First-principles data

At the PBE0-D3(BJ) level, gaseous MgCp2(thf) (thf: tetrahydrofuran) shows a shortest Mg-C bond in the coordination sphere of the central atom of 2.388 Å, a longest Mg-C bond length, centre to ligand of 2.447 Å, a d(Mg-O), centre to ligand of 2.144 Å, a q<sub>IAO</sub> of the central Mg of 1.76 e and a QTAIM atomic charge q(Mg) at the central atom of 1.74 e.

At the ωB97X-D3(BJ) level, gaseous MgCpH⁻ (doublet, anion of: (cyclopentadienyl)hydridomagnesium) (remark: more diffuse functions might bind the anion more; the ion is at best metastable) shows a shortest central atom–ligand distance d(Mg–C) of 2.400 Å, a max. central atom-ligand distance d(Mg-C) of 2.472 Å, a Mg(center)–H(ligand) distance of 1.757 Å and an angle subtended at Mg by the cyclopentadienyl ring centre and the H atom of 129 deg.

According to PBE0-D3(BJ), gaseous MgCp2(OH2) has a shortest Mg-C bond in the coordination sphere of the central atom of 2.356 Å, a longest Mg-C bond length, centre to ligand of 2.500 Å, a d(Mg-O), centre to ligand of 2.121 Å, a q<sub>IAO</sub> of the central Mg of 1.76 e and a QTAIM atomic charge q(Mg) at the central atom of 1.74 e.

According to PBE0-D3(BJ), gaseous [Mg(tBu)2]2 has a shortest Mg-C bond in the coordination sphere of the central atom of 2.123 Å, a longest Mg-C bond length, centre to ligand of 2.287 Å, a q<sub>IAO</sub> of the central Mg of 1.44 e, a QTAIM atomic charge q(Mg) at the central atom of 1.62 e and a through-space distance between the two central atoms of 2.621 Å.